An O atom (neighbours Ga at 1.80 Å (which has 4 O), Zn at 1.95 Å (4 O), In at 2.08 Å (3 O); 1.72 Å from the defect) at an O vacancy (charge 0; the missing O was bonded to 3 In and 1 Ga; nearest metals In at 2.2 Å, Ga at 2.2 Å, In at 2.4 Å, In at 2.8 Å and In at 3.0 Å) in low-density amorphous InGaZnO₄ (5.53 g/cm³) was studied in LAK on r2SCAN geometries (remark: such values missed their lab check; a learned potential made the glass), where its electric quadrupole coupling constant C_Q of the O-17 nucleus equals 3.66 MHz and its asymmetry η_Q of the quadrupole coupling tensor equals 0.60.